Computed values

Formula	Symmetry	Method	Net magnetic moment [μB per atom]
tetragonal BaPb2Tl2	I4/mmm	DFT-r2SCAN	0.00
Li4NCl	R-3m	DFT-r2SCAN	0.00
rhombohedral BaBi2Pb2Sb2	R-3m	r2SCAN+rVV10	0.00
monoclinic Ag2Cr2O7	C2/m	r2SCAN+rVV10	0.00
tetragonal KO4SrTa	P4/nmm	r2SCAN+rVV10	0.00
α-cristobalite GaO4P	-	r2SCANh	0.00
orthorhombic B3BeCo	Pmn21	DFT-r2SCAN	0.00
chalcopyrite AgGaTe2	-	HSE06+D3	0.00
tetragonal CTaW2	I4/mmm	r2SCANh	0.00
LiYSi	P-6m2	DFT-r2SCAN	0.00
rhombohedral F12Hg3Mg4	R3	r2SCAN+rVV10	0.00
tetragonal Al2As4SnZn	I-4	DFT-r2SCAN	0.00